First-principles data

r²SCAN gives trigonal Zr₁₉Te₃₆ (P3̄m1, trigonal) a formation energy of -1.05 eV atom⁻¹.

DD-r2SCANH with spin-orbit coupling gives Sr4Cu(AsO4)3 (I-42d) an offset of the lowest direct gap above the band gap computed with DD-r²SCANH of 0.00 eV.

r2SCAN+rVV10 predicts that cubic RhPdIn₂ (Fm3̄m, cubic) has a mass density of 10.90 g/cm³, a ΔE vs. competing phases of 28 meV per atom, a cohesion energy of 4.42 eV atom⁻¹ and a DOS(EF) of 0.48 per eV per atom.

r2SCAN+D4 gives 1T-ZrTe₂ (P3̄m1, trigonal) an elongation of the crystal's equilibrium form of 1, a flatness of the Wulff construction of 3.8, a Wulff area ratio A_{hkl}/A_total for the dominant form of 60 %, an average surface energy of the equilibrium crystal shape of 0.28 J m-2, a formation energy at a particle size of 5 nm of -0.970 eV atom⁻¹ and a sphericity of the equilibrium crystal shape of 0.71.

r²SCAN gives hexagonal Hf₆Sn₃C₄ (P6₃/mmc, hexagonal) a mean atomic volume of 16.4 Å^3/atom.

derived from HSE06, and from the study of a defect (r2SCAN, against HSE06's band edges) predicts that a sodium atom occupying a strontium lattice site (Na_Sr) in triclinic Sr₁₀PbBi₄HfO₂₄ (P1̄, triclinic) has a depth of the dopant acceptor level from the nearest band edge of 1.02 eV.

r²SCAN predicts that monoclinic La₁₁Cr₄ThN₂₀ (C2, monoclinic) has a calculated Eg of 0.00 eV.

r²SCAN gives the (1 1 1̄) surface plane of monoclinic Bi₃GeVMoO₁₂ (Cc, monoclinic) a surface energy σ of 0.51 J m-2.

r2SCAN+U+rVV10 predicts that tetragonal MoSiO₅ (P4/n, tetragonal) has a calculated Eg of 2.40 eV.

r²SCAN gives the (101̄4) surface plane of rhombohedral Zr₄W₃Re₅ (R3̄m, rhombohedral) a surface energy σ of 3.16 J m-2.

r²SCAN gives cubic GaAs a G-modulus of 48 GPa and a Young's modulus E of 117 GPa. As measured, it has a shear modulus of 47 GPa (polycrystal, 298 K) and a Young's modulus of 117 GPa.

r²SCAN predicts that MgNiPt5Au3 (C2/m) has a net magnetic moment μ of 0.00 Bohr magnetons per atom.

r2SCAN+rVV10 gives Ni2Co2Se5 (P63/mmc) a highest magnetic moment on any atom of 1.00 Bohr magnetons, a net magnetization of 0.00 T, a magnitude of the spin polarization at the Fermi level of 0.00 % and an energy gain of the FM state over the most stable alternative spin configuration of -107 meV per magnetic atom.

r2SCAN+rVV10 gives BiGeTe3 (C2/m) a net magnetic moment μ of 0.00 Bohr magnetons per atom.

r²SCAN predicts that a neutral S vacancy in NaBa2Sr2SiS4 (P-4) (S-rich) has a ΔEf of 5.03 eV.

r²SCAN gives monoclinic HfNb₃Se₂ (Cm, monoclinic) a mean atomic volume of 20.2 Å^3/atom.